Calculations on an O atom (bonded to 2 In and 2 Zn; 3.17 Å from the defect) at an O vacancy holding one H (charge +1; as H on metal; the missing O was bonded to 1 In and 2 Zn; nearest metals Zn at 2.0 Å, In at 2.1 Å, Zn at 2.3 Å, Ga at 2.8 Å and Ga at 3.0 Å) in glassy InGaZnO4 with r2SCAN (remark: not checked against measurements; a learned potential made the glass; without the cell's charged background, about 0.2 eV higher per unit of positive charge; with the core hole its sign may differ) yield an initial-state O 1s binding-energy shift (relative to its element's mean in the defect-free film) of -0.29 eV and an initial-state O 1s binding-energy shift (relative to the same atom without the defect) of 0.00 eV.

Calculations on an O atom (neighbours Ga at 1.83 Å (which has 4 O), Zn at 1.95 Å (4 O), Zn at 2.03 Å (5 O), In at 2.19 Å (5 O); 3.55 Å from the defect) at interstitial H (charge -1; as H on metal; nearest metals Zn at 1.7 Å, In at 1.9 Å, In at 2.9 Å, Zn at 3.1 Å and In at 3.5 Å) in amorphous In-Ga-Zn-O (In:Ga:Zn = 5:1:3) with r2SCAN (remark: not checked against measurements; a learned potential made the glass; usually not the lowest form at this charge; includes a lasting rearrangement of the glass; without the cell's charged background, about 0.2 eV higher per unit of positive charge; with the core hole its sign may differ) yield an initial-state O 1s binding-energy shift (relative to its element's mean in the defect-free film) of 0.17 eV and an initial-state O 1s binding-energy shift (relative to the same atom without the defect) of 0.39 eV.

Calculations on an O atom (bonded to 3 In and 1 Zn; 2.59 Å from the defect) at interstitial H (charge -1; as a hydroxyl; nearest metals Ga at 2.3 Å, In at 2.4 Å, Zn at 2.7 Å, In at 2.7 Å and Zn at 2.8 Å) in amorphous In-Ga-Zn oxide (In:Ga:Zn = 2:1:2) with r2SCAN (remark: not checked against measurements; a learned potential made the glass; it may ionize in a larger cell; metals trap two of the electrons, and in HSE06 such forms are almost never as stable as charge +1; without the cell's charged background, about 0.2 eV higher per unit of positive charge; with the core hole its sign may differ) yield an initial-state O 1s binding-energy shift (relative to its element's mean in the defect-free film) of -0.08 eV and an initial-state O 1s binding-energy shift (relative to the same atom without the defect) of -0.14 eV.

With r2SCAN, we obtain for an O atom (bonded to 2 In and 2 Zn; 2.86 Å from the defect) at an O vacancy holding two H (charge 0; as two H on metals; the missing O was bonded to 1 In and 3 Zn; nearest metals Zn at 1.8 Å, In at 2.1 Å, Zn at 2.1 Å, Zn at 2.6 Å and Zn at 3.5 Å) in amorphous In-Ga-Zn-O (In:Ga:Zn = 1:1:2) (remark: not checked against measurements; a learned potential made the glass; with the core hole its sign may differ) an initial-state O 1s binding-energy shift (relative to its element's mean in the defect-free film) of 0.43 eV and an initial-state O 1s binding-energy shift (relative to the same atom without the defect) of -0.08 eV.